Simulation summary

* In2Ga3Sb5 (space group Imm2), (100) surface, 4.4 Å film: DFT (r2SCAN) surface energy 0.42 J/m2
* tetragonal WSi2 (space group I4/mmm), (001) surface, 7.8 Å film: PET-MAD-S 1.6 (machine-learned potential) surface energy 2.18 J/m2
* orthorhombic NbTiSi4 (space group No. 22), (110) slab, d_slab = 6.3 Å: DFT-PBE surface energy 2.37 J/m2
* GeZrO4 (space group Cmmm), (010) surface, 6.7 Å film: DFT (r2SCAN) surface energy 1.02 J/m2